Mg3ZnO4 [Pm-3m] / PBE / transverse speed of sound in a polycrystal: 4.870 km/s / elastic Debye temperature: 750.9 K
YbGeP$_2$ [P3m1], at 4 GPa / LDA / calculated band gap: 0.00 eV